At the r²SCAN level, MnPdZnGa (No. 216) shows a permittivity at 633 nm (ε1) of -3.9 and a permittivity at 633 nm (ε2) of 9.8. At the r²SCAN level, Y$_6$Pd$_{13}$Al$_4$ (No. 229) shows a permittivity at 633 nm (ε1) of -4.6 and a permittivity at 633 nm (ε2) of 15. At the r²SCAN level, ScHfN$_2$ (No. 166) shows a permittivity at 633 nm (ε1) of -5.6 and a permittivity at 633 nm (ε2) of 0.80. At the r²SCAN level, BaSrGa$_2$Ge$_2$ (No. 194) shows a permittivity at 633 nm (ε1) of 11 and a permittivity at 633 nm (ε2) of 13. According to r²SCAN, Mo2RhPd (P4/mmm) has a permittivity at 633 nm (ε1) of -7.4 and a permittivity at 633 nm (ε2) of 40. At the r²SCAN level, Li$_5$MgAu$_6$ (No. 10) shows a permittivity at 633 nm (ε1) of -22 and a permittivity at 633 nm (ε2) of 16. At the r²SCAN level, La$_8$Al$_2$Ge (No. 12) shows a permittivity at 633 nm (ε1) of -6.8 and a permittivity at 633 nm (ε2) of 25. According to r²SCAN, CaPd$_2$Al$_2$ (No. 139) has a permittivity at 633 nm (ε1) of -18 and a permittivity at 633 nm (ε2) of 7.8. According to r²SCAN, Zn$_5$Ga$_4$Al$_2$ (No. 12) has a permittivity at 633 nm (ε1) of -39 and a permittivity at 633 nm (ε2) of 32. According to r²SCAN, Y$_3$Cu$_4$Zn$_4$ (No. 71) has a permittivity at 633 nm (ε1) of -11 and a permittivity at 633 nm (ε2) of 14. According to r²SCAN, Fe6RhIr (P4/mmm) has a permittivity at 633 nm (ε1) of 0.47 and a permittivity at 633 nm (ε2) of 25. At the r²SCAN level, skutterudite YOs$_4$P$_{12}$ shows a permittivity at 633 nm (ε1) of 18 and a permittivity at 633 nm (ε2) of 15. According to r²SCAN, La$_6$IrPt$_5$ (No. 12) has a permittivity at 633 nm (ε1) of -8.5 and a permittivity at 633 nm (ε2) of 28. At the r²SCAN level, YO (No. 70) shows a permittivity at 633 nm (ε1) of -1.3 and a permittivity at 633 nm (ε2) of 4.8. According to r²SCAN, Hf$_2$Ir$_3$Zn$_2$ (No. 12) has a permittivity at 633 nm (ε1) of 9.3 and a permittivity at 633 nm (ε2) of 20. At the r²SCAN level, LaYAgAu (No. 216) shows a permittivity at 633 nm (ε1) of -3.7 and a permittivity at 633 nm (ε2) of 8.3. According to r²SCAN, Na$_4$AuSn (No. 69) has a permittivity at 633 nm (ε1) of 2.1 and a permittivity at 633 nm (ε2) of 11. According to r²SCAN, PdAg8Au3 (P2/m) has a permittivity at 633 nm (ε1) of -13 and a permittivity at 633 nm (ε2) of 6.0. According to r²SCAN, SrMg11Pd (C2/m) has a permittivity at 633 nm (ε1) of -19 and a permittivity at 633 nm (ε2) of 14. According to r2SCAN+rVV10, K$_2$Sc$_2$Bi$_2$S (No. 139) has a permittivity at 633 nm (ε1) of 8.6 and a permittivity at 633 nm (ε2) of 8.5. According to r²SCAN, Sr2AgZn4Si3 (P-4m2) has a permittivity at 633 nm (ε1) of 8.3 and a permittivity at 633 nm (ε2) of 16. At the r²SCAN level, CaIrAl4 (Pmma) shows a permittivity at 633 nm (ε1) of 15 and a permittivity at 633 nm (ε2) of 28. At the r²SCAN level, Sc4IrAg3 (P4/mmm) shows a permittivity at 633 nm (ε1) of -2.8 and a permittivity at 633 nm (ε2) of 7.3. According to r²SCAN, Pt$_2$AgAu (No. 99) has a permittivity at 633 nm (ε1) of -11 and a permittivity at 633 nm (ε2) of 19.